MoZr2Ge2(100) surface (P4/mbm), 10.2 Å thick film / rev-vdW-DF2 / work function: 4.1 eV
Rh3Ir4Fe(010) surface (C2/m), 6.7 Å thick film / PBEsol / work function: 4.8 eV